monoclinic Ir2BiSbSe2 (P21)
functional: HSE06 hybrid DFT
median energy of the optical transitions: 4.149 eV
energy of mixing from IrBiSe and IrSbSe in the P213 structure: 5.967 meV/atom

monoclinic Cd2Zn3HgS3Se3 (Cm)
functional: HSE06 hybrid DFT
median energy of the optical transitions: 6.455 eV

beta-zinc pyrovanadate
functional: r2SCAN meta-GGA
median energy of the optical transitions: 5.731 eV

tetragonal Rb5CuO2Te (P4/mmm)
functional: GW (G0W0@r²SCAN)
median energy of the optical transitions: 7.029 eV

rhombohedral Sr3TaNbO8 (R3m)
functional: HSE06 hybrid DFT
median energy of the optical transitions: 10.64 eV

RhBiS (P213)
functional: SCAN+rVV10
median energy of the optical transitions: 2.381 eV

monoclinic CsNaGeF6 (C2)
functional: DD-r²SCANH
median energy of the optical transitions: 20.88 eV

CdO (Pm-3n)
functional: TASK
median energy of the optical transitions: 7.423 eV

monoclinic ZnSbI (P21/m)
functional: mTASK
median energy of the optical transitions: 5.182 eV